Calculated properties

At the PET-MAD-S 1.6 (machine-learned potential) level, AuPO4 (I-4) shows an elastic tensor component C44 of 36.08 GPa, a Poisson's ratio (Hill) of 0.208, a polycrystalline P-wave velocity of 4.513 km s⁻¹, a transverse sound velocity v_t of the polycrystalline aggregate of 2.739 km s⁻¹ and a θ_D^el of 389.6 K.
At the MACE-MPA-0 (machine-learned potential) level, Ag2ZnCd intermetallic (I-4m2) shows an elastic tensor component C44 of 28.16 GPa and a Poisson's ratio (Hill) of 0.399.
At the PET-OMAD-S (machine-learned potential) level, CaIrRuSn2 intermetallic (I-4m2) shows an elastic tensor component C44 of 22.30 GPa, a Poisson's ratio (Hill) of 0.364, a polycrystalline P-wave velocity of 3.925 km s⁻¹, a transverse sound velocity v_t of the polycrystalline aggregate of 1.816 km s⁻¹ and a θ_D^el of 219.4 K.
According to SevenNet-0 (machine-learned potential), TaCo4Al5 intermetallic (P4/mmm) has an elastic tensor component C44 of 86.43 GPa, a Poisson's ratio (Hill) of 0.375, a polycrystalline P-wave velocity of 6.217 km s⁻¹, a transverse sound velocity v_t of the polycrystalline aggregate of 2.778 km s⁻¹ and a θ_D^el of 399.7 K.